DFT results

| Crystal | Symmetry | Theory | Result |
|---|---|---|---|
| cubic Ac₂Pa₂O₇ | Fd3̄m | r²SCAN + SOC | spin-orbit-induced spin splitting in the valence band 0.00 meV; valence-band spin-splitting coefficient α 0.00 eV Å; spin splitting ΔCB 0.00 meV; spin-splitting parameter α of the conduction band 0.00 eV Å |
| CaMgSi₂O₆ diopside | - | r²SCAN + SOC | spin-orbit-induced spin splitting in the valence band 0.00 meV; valence-band spin-splitting coefficient α 0.00 eV Å; spin splitting ΔCB 0.00 meV; spin-splitting parameter α of the conduction band 0.00 eV Å |
| CsK2NpO5 | Immm | r²SCAN + SOC | spin-orbit-induced spin splitting in the valence band 0.00 meV; valence-band spin-splitting coefficient α 0.00 eV Å; spin splitting ΔCB 0.00 meV; spin-splitting parameter α of the conduction band 0.00 eV Å |
| monoclinic RaP₃ | C2/m | r²SCAN + SOC | spin-orbit-induced spin splitting in the valence band 0.00 meV; valence-band spin-splitting coefficient α 0.00 eV Å; spin splitting ΔCB 0.00 meV; spin-splitting parameter α of the conduction band 0.00 eV Å |
| orthorhombic Cs₂CdGeS₄ | Fddd | r²SCAN + SOC | spin-orbit-induced spin splitting in the valence band 0.00 meV; valence-band spin-splitting coefficient α 0.00 eV Å; spin splitting ΔCB 0.00 meV; spin-splitting parameter α of the conduction band 0.00 eV Å |
| trigonal CaSn(SO₄)₂ | P3̄m1 | r²SCAN + SOC | spin-orbit-induced spin splitting in the valence band 0.00 meV; valence-band spin-splitting coefficient α 0.00 eV Å; spin splitting ΔCB 0.00 meV; spin-splitting parameter α of the conduction band 0.00 eV Å |
| orthorhombic MoP₂O₈ | P2₁2₁2 | r²SCAN + SOC | spin-orbit-induced spin splitting in the valence band 8 meV; spin splitting ΔCB 16 meV; spin-splitting parameter α of the conduction band 0.15 eV Å |
| HfZrS4 | C2/m | r²SCAN + SOC | spin-orbit-induced spin splitting in the valence band 0.00 meV; valence-band spin-splitting coefficient α 0.00 eV Å; spin splitting ΔCB 0.00 meV; spin-splitting parameter α of the conduction band 0.00 eV Å |